Calculated properties

[transition-state theory on rev-vdW-DF2//r2SCAN+rVV10] clean molybdenum (110) surface, reaction MoOCl4 → MoOCl3* + Cl* at a full inhibitor layer of (dimethylamino)trimethylsilane (bound by SiMe3(NMe2) → SiC5H14N* + ½ H2; 2.0 per nm²), 1.54 nm² supercell, gas pressure 10 Pa (remark: not checked against measurements; an upper limit; the inhibitors move aside, over an unknown barrier; with estimated vibrations): log10 of the reaction probability per collision (400 °C) = 0.0